r2SCAN predicts that C substituting for Si complexed with Ge substituting for Si (CSi–GeSi) in beta-Si$_{3}$N$_{4}$ (space group P6$_{3}$/m, No. 176) (N↑ − N↓ equivalent to 1 μB at q = -1 and 0 μB at q = -2) (remark: this method missed its lab check) has a (1-/2-) level relative to the valence band maximum of 3.60 eV and a (1-/2-) level's depth below the conduction band minimum of 1.39 eV. harmonic transition-state theory on RPBE//rev-vdW-DF2 gives the reaction Ni(CH2CHCH2)(Cp)* → Ni(Cp)* + CH2CHCH2* on Ni-terminated δ-Ni2Si(100) (axes b < a < c) precovered with 7.6 H per nm² (1.05 nm² surface supercell) (remark: the layer rearranges into a higher form than its reference, and a lower one may exist; an adsorbate's ring lies on the surface, and has nearly left its metal; close to its periodic image, so may depend on the cell's size; a lower path may have been missed; only an estimate, as no saddle converged; may be too fast, as any rise to the separated fragments isn't counted; the reactant is unbound in this method, so this means little) a log10 k$_{fwd}$ (s⁻¹) at 200 °C of 11.8, a log10 k$_{fwd}$ (s⁻¹) at 300 °C of 12.2 and a log10 k$_{fwd}$ (s⁻¹) at 400 °C of 12.5. HSE06-D3(BJ)//r2SCAN+rVV10 with a ωB97M-V cluster correction predicts that the reaction O-H* + O-As(NMe2)2* → (O)2As(NMe2)* + HNMe2 (later ligand exchange; following O-H* + As(NMe2)3 → O-As(NMe2)2* + HNMe2; the grafted As is bonded to one O of the surface) on a-SiO$_{2}$ (4.1 OH/nm²) (1.45 nm² surface cell) (remark: r2SCAN+rVV10 missed its lab check on barriers; a lower path may exist; one patch of a glass that a learned potential made; the saddle covers only part of the step) has an energy barrier of 1.00 eV and a ΔE‡_rev (adsorbed products → TS) of 0.74 eV. r2SCAN predicts that cleavage along a (100) plane doped with Si at Mo sites in cubic Mo (space group Im-3m, No. 229) (Si areal density 2.52 nm⁻², i.e. 1 per 4 in-plane primitive cells, uncharged cell, interlayer spacing 1.58 Å at the cut) (remark: this method missed its lab check; r2SCAN probably overstates the clean faces' magnetism) has a segregation energy per Si atom from the bulk to the relaxed fracture surface (negative for an embrittler) of -1.33 eV and a relative change in relaxed cleavage energy compared with the pristine crystal of -7.9 %. r2SCAN+rVV10//rev-vdW-DF2 gives Ru(C6H6)(chd) adsorbed on Al-terminated RuAl(100) precovered with 4.3 C2H5 per nm² (1.61 nm² cell, chd: 1,3-cyclohexadiene) (remark: the same calculation in rev-vdW-DF2 missed its lab check on clean surfaces) an E$_{ads}$ (negative if bound) of -0.65 eV and a change in adsorption energy relative to the clean surface (positive = weaker binding) of 0.03 eV. r2SCAN+rVV10 predicts that the reaction GeCl3* + H* → GeCl2* + HCl(g) (elimination from an adsorbed fragment; the group's Cl leaves with the other site's H) at the two atoms of one dimer (Si-GeCl3 and Si-H) on otherwise passivated Si(001)-(2×1):H surface (2.36 nm² surface cell) (remark: the saddle may be that of another motion) has a change in the supercell dipole moment along the outward surface normal from the pre-reaction surface to the TS of -0.01 e Å, a Hirshfeld net atomic charge of the reacting silicon in the activated complex of -0.05 e, a Hirshfeld net atomic charge of the reacting hydrogen in the activated complex of 0.02 e, a Hirshfeld net atomic charge of the reacting germanium in the activated complex of 0.35 e and a Hirshfeld net atomic charge of the reacting chlorine in the activated complex of -0.19 e. r2SCAN gives the polar Pca2₁ phase of Hf$_{0.5}$Zr$_{0.5}$O$_{2}$ with 6.25 cat.% Ba and compensating vacancies on 3.12% of O sites ((111)-oriented film, ε = 0% (biaxial), one Hf$_{15}$Zr$_{15}$Ba$_{2}$O$_{62}$ special quasirandom structure, monodomain, x1 along the long cell axis, x3 along P referenced to fluorite) (remark: not checked against measurements) an elastic tensor component C$_{11}$ of 330 GPa, an elastic tensor component C$_{22}$ of 325 GPa, an elastic tensor component C$_{33}$ of 340 GPa, an elastic tensor component C$_{23}$ of 106 GPa, an elastic tensor component C$_{13}$ of 96 GPa and an elastic tensor component C$_{12}$ of 117 GPa. HSE06 predicts that S substituting for O (SO) in monoclinic Ga$_{2}$O$_{3}$ (charge +3, spin 1/2, on the O site with 3 Ga at a mean 1.91 Å, about C1 symmetry, nucleus: O with 3 Ga at 1.80 to 1.95 Å, 2.96 Å from the atom with the most spin) (remark: this charge is never the stable one) has a smallest-magnitude principal value of the ¹⁷O hyperfine tensor of -0.81 MHz, an intermediate-magnitude principal value of the ¹⁷O hyperfine tensor of -1.01 MHz, an oxygen-17 hyperfine interaction tensor eigenvalue farthest from zero of -19.0 MHz and a core contribution to the ¹⁷O Fermi contact term of 4.84 MHz. HSE06 gives interstitial H (charge 0; as H on metal; nearest metals Zn at 1.7 Å, In at 1.9 Å, In at 2.8 Å, Zn at 2.9 Å and Zn at 3.0 Å) in amorphous InGaZnO_x (In/Ga/Zn molar ratio 3/1/2) (remark: not checked against measurements; a learned potential made the glass; the structure isn't a minimum in HSE06) a ½[ε(q+1/q) − ε(q/q−1)], positive if this form is never stable, counting only the hydride at -1 of 2.40 eV. r2SCAN ΔSCF predicts that a Ga atom (neighbours O at 1.86, 1.92, 1.93 and 2.15 Å; H at 1.54 Å; nearest metal Ga at 3.04 Å; 1.54 Å from the defect) at interstitial H (charge -1; as H on metal; nearest metals Ga at 1.5 Å, Ga at 2.3 Å, Ga at 2.9 Å, Ga at 3.3 Å and In at 3.4 Å) in amorphous In-Ga oxide (In:Ga = 1:5) (remark: not checked against measurements; a learned potential made the glass; usually not the lowest form at this charge; without the cell's charged background, about 0.2 eV higher per unit of positive charge) has a Ga 2p XPS binding energy shift vs. the mean over Ga atoms in the defect-free film of -0.45 eV. rev-vdW-DF2 on r2SCAN+rVV10 geometries predicts that one He atom in amorphous SiOₓ with x = 1.5 (modelled as Si44O66) (at one cell's bottleneck, in a ring of 7 Si and 6 O atoms, centred 2.16 Å from the nearest atom of the undisturbed glass, closest contact He to O 2.34 Å) (remark: not checked against measurements; the glass is a bond-switching model) has an E$_{TS}$ − E$_{gas}$ for permeation (TS: highest point of the easiest path through the glass, gas: free-gas reference state) of 0.36 eV and a migration energy E$_{m}$ (deepest site to the peak of the lowest-barrier path across the glass) of 0.42 eV. optB88-vdW//rev-vdW-DF2 predicts that Ir(acac)2 + H → Ir(acac) + H(acac) (all species adsorbed on Ir(100)) (Hacac: acetylacetone (enol), acac: acetylacetonate) (remark: the same calculation in rev-vdW-DF2 missed its lab check; the saddle is only one stage's, and another may be higher; the barrier may be far too high, as the path may not begin at the reactant's lowest pose; DFT didn't follow the whole path; the saddle is mainly another motion than the bond's breaking) has an energy barrier measured from the isolated adsorbed reactants of 1.89 eV.